First-principles data

CaPtGa6 [No. 123] | HSE | mean density of states in a window of roughly ±0.2 eV centred on EF: 0.242 states/eV per atom
BaLaSi2Ge2 [No. 164], fixed BaLaAl2Ge2 cell | SCAN+rVV10 | mean density of states in a window of roughly ±0.2 eV centred on EF: 0.504 states/eV per atom
Zr2NbCN [No. 5] | GGA-PBEsol | mean density of states in a window of roughly ±0.2 eV centred on EF: 0.365 states/eV per atom
SrGaN [No. 129], under uniaxial strain of -1% in the [100] direction | r²SCAN | mean density of states in a window of roughly ±0.2 eV centred on EF: 0.165 states/eV per atom | energy relative to the unstrained structure: 0.516 meV atom⁻¹ | axial stress under uniaxial loading (tensile positive): -0.909 GPa